First-principles data

Within vdW-DF2, Mg$_2$Sc$_2$MoWO$_8$ (space group No. 12) (uniaxially strained by -1.5% along [010]) (remark: not the ground state; doubtful: the run may have ended in a false, metastable or unconverged electronic or spin state) is found to have a magnetic moment of 0.0 μ_B/atom.
BaMnGe (space group No. 129) (-3% biaxial (100) strain at constant perpendicular cell length) was studied in r2SCAN+rVV10, where its magnetic moment equals 1.3 μ_B/atom.
Within WC, FePtCoNi5 (space group P4/mmm) is found to have a magnetic moment of 1.0 μ_B/atom.
FeIn (space group No. 221) was studied in mTASK, where its magnetic moment equals 1.3 μ_B/atom.